First-principles data

Calculations on TlSnI3 (thallium tin triiodide) (space group R-3) with DFT-HSE06 (remark: without LO-TO splitting) yield a top zone-centre optical mode of 125 cm-1. With DFT (LDA), we obtain for Mg4RhCu (space group I422) a density of states within about 0.2 eV of the Fermi energy of 0.243 states/eV per atom. With PET-OMat-S (machine-learned potential), we obtain for TiNiSi4 (space group R-3m) (-1.5% uniaxial strain along [11-20]) a lowest optical-branch frequency at the BZ center (negative for an imaginary mode) of 157.7 cm-1. With PET-OMAD-S (machine-learned potential), we obtain for Cd3SnSeTe3 (space group P4/mmm) a lowest optical-branch frequency at the BZ center (negative for an imaginary mode) of -36.81 cm-1. With SevenNet-l3i5 (machine-learned potential), we obtain for Sr3AlO (space group Pm-3m) a G_VRH of 21.17 GPa, a Hill-averaged Young's modulus of 53.69 GPa, a C11 of 67.09 GPa, a C12 of 24.37 GPa, a C44 of 21.04 GPa and a Hill-averaged Poisson ratio of 0.268. Calculations on Hg2SiGeP4 (space group I-4) with WC yield a ΔHf of -0.05 eV per atom. Calculations on Sb3GaP4 (space group Pm) with SevenNet-0 (machine-learned potential) yield a mean atomic volume of 27.9 Å³ per atom. With DFT-r2SCAN, we obtain for LiBaGaBi2 (space group I-4m2) (on the lattice of LiBaAlBi2) a mean NN distance of 3.033 Å and a ⟨dNN⟩ (Ga site, 8-fold coordination) of 3.024 Å. Calculations on La2AuAg3 (space group Pmm2) (pressure: 3 GPa) with DFT-HSE06 yield a calculated band-gap energy of 0.00 eV. Calculations on Ca2Mg2SiGe (space group Pmc21) (on the lattice of Sr2Mg2SiGe) with DFT-r2SCAN (remark: without LO-TO splitting) yield a top zone-centre optical mode of 254 cm-1. Measurements on BP (zinc blende, F-43m) find a band gap of 2.0 eV. Calculations on BP (space group Fmm2) with vdW-DF3-opt2 yield a calculated band-gap energy of 0.00 eV. Calculations on MgZn4SSe4 (space group R3m) (pressure: 4.5 GPa) with DFT-r2SCAN yield a unit-cell edge length a of 3.917 Å, a unit-cell edge length c of 48.26 Å, a crystal density of 4.924 g cm⁻³, a mean NN distance of 2.381 Å, a distance from zinc to the closest atom in its first coordination shell of 2.290 Å and a longest Zn–neighbour distance in the first coordination sphere of 2.411 Å. Calculations on IBr3 (space group P-1) with r2SCAN+D3(BJ)-ATM yield a mean atomic volume of 35.4 Å³ per atom. With optB86b-vdW, we obtain for ZnGe (space group C2/m) a calculated band-gap energy of 0.00 eV. With r2SCAN+SOC, we obtain for CdGa4P4Se (space group R3m) (+0.5% [0001] uniaxial strain) an E(ε) − E(0) of 0.256 meV atom⁻¹ and a tension-positive uniaxial stress of 0.763 GPa. With PET-OMAD-S (machine-learned potential), we obtain for ordered Ge0.25Sn0.75O2 (space group C2/m) (remark: without LO-TO splitting) a top zone-centre optical mode of 745 cm-1.